Simulation summary

| Formula | System | Theory | Remark | ¹⁷O quadrupolar coupling constant C_Q [MHz] |
|---|---|---|---|---|
| amorphous InGaZnO4 | O atom (bonded to 1 In, 1 Ga and 2 Zn; 3.43 Å from the defect) at an O vacancy holding one H (charge +1; as H on metal; the missing O was bonded to 1 Ga and 3 Zn; nearest metals Zn at 1.8 Å, Zn at 1.9 Å, Zn at 2.6 Å, Ga at 3.0 Å and In at 3.4 Å) | HSE06 on r2SCAN geometries | such values missed their lab check; a learned potential made the glass; the sign means little, as η is near 1 | 1.98 |